| Crystal | Symmetry | System | Method | Remark | Result |
|---|---|---|---|---|---|
| monoclinic Cu$_8$Rb$_3$S$_6$ | C2/m, No. 12 | r²SCAN geometry, b < c < a setting | r2SCAN + SOC + Boltzmann transport with a constant mean free path | not checked against measurements | orbital contribution to the transverse MR ratio (3-axis avg., B·λ = 100 T·nm) 1.7 %; orbital contribution to the transverse MR ratio (3-axis avg., B·λ = 1000 T·nm) 47 %; three-axis-averaged longitudinal orbital magnetoresistance at Bλ = 100 T·nm 1.3 %; three-axis-averaged longitudinal orbital magnetoresistance at Bλ = 1000 T·nm 32 % |
| BuPO3H2 adsorbed on TiN(111), with a full layer of O in the places of the next N, and H on one O in three | - | molecular adsorption, coverage 0.62 nm⁻² | vdW-DF2 | not checked against measurements; an idealized termination | E$_{ad}$ (negative values indicate attraction to the surface) -1.30 eV |
| the aqueous cleavage of the Si-Br bond of SiH3-Br by water | - | 3 further explicit waters, in pure water, associative path | r2SCAN-D4/SMD//B3LYP-D4 | this method missed its lab check; the change with temperature is unreliable; rough, as its top isn't a saddle | log₁₀(k$_{TST}$/s⁻¹) per bond (pure H₂O, 80 °C) 9.0; log₁₀(k$_{TST}$/s⁻¹) per bond (pure H₂O, 160 °C) 8.7 |
| In-Zn-O in the amorphous phase (In:Zn at. ratio 1:3) | - | O atom (neighbours Zn at 1.94 Å (which has 5 O), Zn at 1.99 Å (4 O), Zn at 2.00 Å (4 O), Zn at 2.01 Å (4 O)), undefected host, quenched structure no. 3, broadening width 1 eV, energies corrected to reproduce the experimental peak in ZnO | r2SCAN with a full core hole | not checked against measurements; a learned potential made the glass | X-ray absorption cross-section σ at O K-edge peak 1 of 3 1.20 Mb; O K-edge XAS peak cross-section (peak 2 of 3) 1.19 Mb; absolute height of the 3rd of 3 oxygen K-edge absorption peaks 0.44 Mb |
| NiSi$_2$ | - | A-type step on the (111) surface, unreconstructed fluorite lattice, single-height step modelled by a stepped (112) surface, terraces 8.8 Å across capped by a whole Si-Ni-Si triple layer, third most favourable edge in PBEsol with chemical potentials halfway between their limits, 4-coordinate Ni as the most undercoordinated atom, 1 Si atom missing per repeat compared with the bulk and terraces | RPBE on rescaled PBEsol geometries | the same calculation in r2SCAN+rVV10 missed its lab check | ledge energy per edge period with μ at the mean of its pure-element bounds 704 meV; step energy per unit length at chemical potentials midway between the pure-element limits 181.8 meV/Å; formation energy per step period at the chemical potential of elemental nickel 470 meV; formation energy per step period at the chemical potential of elemental silicon 938 meV |
| amorphous Si3N4 with 4.3 NH2 and 4.3 NH per nm² | - | reaction N-H* + WCl5 → N-WCl4* + HCl at a full inhibitor layer of acetylacetone (enol) (bound by Hacac + NH2* → C5H7O2* + NH3; 3.4 per nm²), less one molecule per cell,, 1.16 nm² cell | HSE06-D3(BJ)//r2SCAN+rVV10 | not checked against measurements; from a constrained structure, not a true saddle; its edge-sharing tetrahedra may be unusually reactive; one patch of a glass that a learned potential made; the slab has a lower form; the true top may be higher | E$_{TS}$ − E(separated reactants) 0.21 eV; activation barrier relative to the adsorbed state 1.86 eV; inhibitor-induced shift in transition-state energy (inhibited minus uninhibited surface, each at its best site) 1.98 eV |
| a-In–Ga–Zn–O with cation ratio In:Ga:Zn = 2:1:1 | - | Ga atom (with a share of the trapped electrons; neighbours O at 1.84, 1.86 and 1.94 Å; nearest metal Ga at 2.47 Å; 2.68 Å from the defect) at an O vacancy holding one H (charge -1; as H on metal; the missing O was bonded to 1 In, 1 Ga and 2 Zn; nearest metals In at 1.8 Å, Zn at 2.0 Å, Zn at 2.3 Å, Ga at 2.7 Å and Ga at 3.5 Å) | HSE06 ΔSCF on r2SCAN geometries | not checked against measurements; a learned potential made the glass; it may ionize in a larger cell; metals trap two of the electrons, and in HSE06 such forms are almost never as stable as charge +1; without the cell's charged background, about 0.2 eV higher per unit of positive charge | ΔE$_B$(Ga 2p) with respect to the pristine-film Ga average -0.81 eV |
| neutral He atom interacting with a neutral Cr atom in vacuum | - | lowest electronic state found, unrestricted calculation | scalar-relativistic ωB97M-V | unlike r2SCAN's | net number of unpaired electrons at 1.4 Å 4; net number of unpaired electrons at 1.5 Å 4 |